Simulation summary

1. amorphous InGaZnO4, In atom (bonded to 5 O; 2.56 Å from the defect) at interstitial H (charge +1; as a hydroxyl; nearest metals Ga at 2.6 Å, In at 2.6 Å, Zn at 2.6 Å, Zn at 2.9 Å and Ga at 3.2 Å): r2SCAN (remark: not checked against measurements; a learned potential made the glass; includes a lasting rearrangement of the glass; without the cell's charged background, about 0.2 eV higher per unit of positive charge; with the core hole its sign may differ) initial-state In 1s core-level binding energy shift relative to the In average in the defect-free film -0.08 eV, initial-state chemical shift of the In 1s XPS binding energy from the same atom's defect-free value -0.09 eV